DFT results

Crystal, Space group, Functional, Remark, net spin moment [μB/atom]
Cs2HgCl2F2, I4/mmm, r²SCAN+rVV10, -, 0.00
MnTi7O8(SO4)8, P1, r2SCAN, the magnetic order is undecided, 0.05
YAl2, I41/amd, r2SCAN, -, 0.00
FeAlTiO5, Cmc21, r²SCAN+U, -, 0.00
ScNbNi6, Pmm2, r2SCAN, -, 0.00
CaSn7(SCN)8F8, Cm, r²SCAN+rVV10, -, 0.00
WCr47C48, P-62m, r2SCAN, -, 0.00
MgZn31O16Se16, C2, r²SCANh, -, 0.00
GdSn3, Pm-3m, r2SCAN, -, 0.00
Al2WO6, P42/mnm, r²SCAN+U, -, 0.00
Nb2ReMn3, P63/mmc, r2SCAN, -, 0.00
Zr2AlN MAX phase, -, r²SCAN+rVV10, -, 0.00
CaPd2Cu3, Cmmm, r2SCAN, -, 0.00
SrV3O8, C2/m, r²SCAN+U, the magnetic order is undecided, 0.08
Eu4H9, I4/mmm, r2SCAN, -, 2.07
Pb8Te, I4/mmm, r²SCAN+rVV10, -, 0.00